4H-SiC in P6<sub>3</sub>mc, No. 186, F–N defect pair (F<sub>i</sub>–N<sub>C</sub>), 4H polytype, charge +1, spin 1/2, on the quasi-cubic site of C, about Cs symmetry, nucleus: C with 4 Si at 1.87 to 1.89 Å, 4.31 Å from the atom with the most spin by HSE06 hybrid DFT (remark: this charge is never the stable one) => A(¹³C) principal value (smallest in magnitude) 3.40 MHz, ¹³C hyperfine tensor eigenvalue with the second-largest absolute value 3.46 MHz, ¹³C hyperfine tensor eigenvalue with the largest absolute value 5.02 MHz, part of the ¹³C hyperfine constant a<sub>iso</sub> due to core-electron spin polarization -0.25 MHz